First-principles data

Q: What does GGA-PBEsol give for Ti2PbO5 (100) (Pmmn, No. 59) (5.6 Å thin film)?
A: The γ_surf is 0.81 J/m2.

Q: What does GGA-PBEsol give for GaMg2Ba2 (001) (C2/c, No. 15) (11.2 Å thin film)?
A: The γ_surf is 0.60 J/m2.

Task: estimate the GGA-PBEsol result for Mg3SSe2 (001) (Immm, No. 71) (11.4 Å thin film).
Answer: γ_surf 0.75 J/m2

Task: estimate the LDA result for SnHfGe2O8 (100) (Imm2, No. 44) (9.8 Å thin film) (remark: doubtful: it includes the strain energy of another functional's geometry).
Answer: γ_surf 1.23 J/m2

Q: What does r²SCAN give for GaPd2Sc (10-10) (P63/mmc, No. 194) (7.4 Å thin film)?
A: The γ_surf is 1.74 J/m2.

Task: estimate the r2SCAN-L result for Ga2Zn2Pt2Sc (0001) (R-3m, No. 166) (20.7 Å thin film) (remark: doubtful: it includes the strain energy of another functional's geometry).
Answer: γ_surf 1.14 J/m2

Task: estimate the GGA-PBEsol result for the (110) surface of Y4ScSe4 (I4/m) (18.5 Å film).
Answer: γ_surf 0.87 J/m2

Q: What does r2SCAN+rVV10 give for NiPtF2 (11-20) (R-3m, No. 166) (4.2 Å thin film)?
A: The γ_surf is 1.22 J/m2.

Task: estimate the SevenNet-l3i5 (machine-learned potential) result for the (10-10) surface of Hf2Mn3Ga (P63/mmc) (4.2 Å film).
Answer: γ_surf 2.03 J/m2

Task: estimate the LDA result for Mo2WTa (010) (Immm, No. 71) (4.5 Å thin film) (remark: doubtful: it includes the strain energy of another functional's geometry).
Answer: γ_surf 3.19 J/m2

Task: estimate the r²SCAN result for PbCoRuO6 (11-20) (P312, No. 149) (7.6 Å thin film) (remark: doubtful).
Answer: γ_surf 0.82 J/m2

Task: estimate the HISS+SOC result for Al3PtY3Ge2 (10-10) (P-62m, No. 189) (12.0 Å thin film) (remark: doubtful: it includes the strain energy of another functional's geometry).
Answer: γ_surf 1.04 J/m2